Computed values

With HSE06, we obtain for Bi₃Zr₂Ca₃ [P6₃/mcm] a theoretical band gap of 0.00 eV.
With HSE06+D3, we obtain for CuBe2GaTe4 [Pc] a theoretical band gap of 1.61 eV.
Calculations on PdRb₂Si₅S₁₂ [P4/n] with r2SCAN yield a theoretical band gap of 1.80 eV.
With HSE06, we obtain for ScSbO₄ [P2/c] a theoretical band gap of 4.81 eV.